Calculated properties

Calculations on solid Nb(acac)(OMe)2Cl2 (molecular crystal, space group P21/c, 4 formula units per primitive cell) with rev-vdW-DF2 yield a mean r(Nb–Cl) of 2.420 Å, a mean r(Nb–O) of 1.969 Å, a closest approach of chlorine and hydrogen atoms in different molecules of 2.74 Å, a closest approach of oxygen and hydrogen atoms in different molecules of 2.47 Å, a closest approach of carbon and hydrogen atoms in different molecules of 2.94 Å and a closest approach of niobium and carbon atoms in different molecules of 4.30 Å.